First-principles data

orthorhombic GdScO3 (Imma) was studied in r²SCAN shifted to the HSE06 gap, where its E_onset (direct absorption, α = 1/μm) equals 5.60 eV, its computed optical absorption onset relative to Eg equals 0.26 eV, its E_onset (direct absorption, α = 10/μm) equals 5.82 eV, its α_direct at λ = 589 nm equals 0.00 per μm and its ideal solar cell efficiency η (thickness L = 0.5 μm, direct absorption) equals 0.0 %.